First-principles data

A Zn substitutional on Mg in ordered Mg₀.₇₅Cd₀.₂₅Te (No. 215) (atomically ordered alloy) was studied in r²SCAN+rVV10 with HSE06 band edges, where its only stable charge state equals 0.00 e.

Within DFT-HSE06, a Co substitutional on Mg in ordered Mg₀.₁₂₅Zn₀.₈₇₅Se (No. 216) (atomically ordered alloy) (remark: this method missed its lab check) is found to have an only stable charge state of 0.00 e.

Within DD-RSH-CAM, a Sn substitutional on Ge in rutile GeO₂ (No. 136) (remark: a charge may not be stable; a further charge may be stable) is found to have an only stable charge state of 0.00 e.

Within DFT-HSE06, a Pd substitutional on In in InSb-I (remark: a further charge may be stable; this method missed its lab check) is found to have an only stable charge state of 0.00 e.

Within DFT-HSE06, interstitial Pd in galena (PbS) (Fm-3m) (remark: a lower state may be missing; a further charge may be stable; this method missed its lab check) is found to have an only stable charge state of 0.00 e.

Within r²SCAN with HSE06 band edges, a Be substitutional on Zn in ordered Mg₀.₂₅Zn₀.₇₅Se (No. 215) (atomically ordered alloy) is found to have an only stable charge state of 0.00 e.

A Sr substitutional on Ge in alpha-GeSe (No. 62) was studied in DD-RSH-CAM, where its only stable charge state equals 0.00 e.

Within DFT-HSE06, an Y substitutional on In in ordered In₀.₂₅Al₀.₇₅P (No. 215) (atomically ordered alloy) is found to have an only stable charge state of 0.00 e.